ScIn2N3 (scandium indium nitride) [Cmc2_1], under uniaxial strain of -1% in the [001] direction / MACE-MPA-0 (machine-learned potential) / strain-induced change in total energy 0.589 meV per atom / axial stress under uniaxial loading (tensile positive) -1.193 GPa
C-type Lu2O7Si2, biaxial ε_∥ = +2%, (010) plane / MACE-MPA-0 (machine-learned potential) / strain-induced change in total energy 8.136 meV per atom / mean in-plane stress (negative in compression) 5.090 GPa
ordered In0.5Ga0.5As [Cm], under uniaxial strain of +2.4% in the [010] direction, other dimensions fixed / GGA-PBEsol / strain-induced change in total energy 4.237 meV per atom / axial stress under uniaxial loading (tensile positive) 2.429 GPa
TiVO4 [P21/c], -0.5% biaxial strain in the (001) plane / PET-OMat-S (machine-learned potential) / strain-induced change in total energy 0.642 meV per atom / mean in-plane stress (negative in compression) -1.897 GPa
24R-CSi, biaxial ε_∥ = -1.2%, (0001) plane / MACE-MPA-0 (machine-learned potential) / strain-induced change in total energy 5.496 meV per atom / mean in-plane stress (negative in compression) -7.067 GPa
Co3PdB2 (cobalt palladium boride) [Fmm2], under uniaxial strain of -1.5% in the [001] direction / PET-OMat-S (machine-learned potential) / strain-induced change in total energy 1.899 meV per atom / axial stress under uniaxial loading (tensile positive) -4.228 GPa
As2Ga4InSb3 [I-4m2], biaxial ε_∥ = +2.4%, (001) plane / PET-OMAD-S+D3(BJ) (machine-learned potential) / strain-induced change in total energy 6.451 meV per atom / mean in-plane stress (negative in compression) 1.617 GPa
SrSi2 (strontium silicide) [P4_132], biaxial ε_∥ = +2.25%, (001) plane / SevenNet-0 (machine-learned potential) / strain-induced change in total energy -0.746 meV per atom / mean in-plane stress (negative in compression) -0.149 GPa
MoS2Se2W [P3m1], biaxial ε_∥ = +1.5%, (0001) plane / PET-MAD-S 1.6+D3(BJ) (machine-learned potential) / strain-induced change in total energy 6.437 meV per atom / mean in-plane stress (negative in compression) 3.507 GPa
Pb2HfTiO6 (lead hafnium titanium oxide) [Fm-3m], (001) biaxial strain, ε_∥ = +2.25%, ε_⊥ = 0 / PBE+U / strain-induced change in total energy 15.80 meV per atom / mean in-plane stress (negative in compression) 7.828 GPa
LaScO3 (lanthanum scandium oxide) [P6_3/mmc], under uniaxial strain of +3% in the [0001] direction / MACE-MPA-0 (machine-learned potential) / strain-induced change in total energy 5.739 meV per atom / axial stress under uniaxial loading (tensile positive) 3.958 GPa
NbSSe3Ta [P3m1], (0001) biaxial strain, ε_∥ = +3%, ε_⊥ = 0 / PBE+D3(BJ) / strain-induced change in total energy 23.06 meV per atom / mean in-plane stress (negative in compression) 5.987 GPa
intermetallic W2IrPt [Pmm2], (100) biaxial strain, ε_∥ = -2.25%, ε_⊥ = 0 / PET-MAD-S 1.6 (machine-learned potential) / strain-induced change in total energy 34.09 meV per atom / mean in-plane stress (negative in compression) -16.91 GPa
C2SiTa [P6_3mc], (0001) biaxial strain, ε_∥ = +3.6%, ε_⊥ = 0 / GGA-PBEsol (remark: doubtful) / strain-induced change in total energy 44.99 meV per atom
intermetallic AgCu5Sn2 [Pm], biaxial ε_∥ = +2%, (100) plane / MACE-MPA-0 (machine-learned potential) / strain-induced change in total energy 4.712 meV per atom / mean in-plane stress (negative in compression) 2.430 GPa
Cu8O3S [P-42m], under uniaxial strain of +2% in the [110] direction / MACE-MPA-0+D3(BJ) (machine-learned potential) (remark: doubtful: it relaxed to a cell whose proportions differ from the given one's by over 8%) / strain-induced change in total energy -0.118 meV per atom / axial stress under uniaxial loading (tensile positive) -0.282 GPa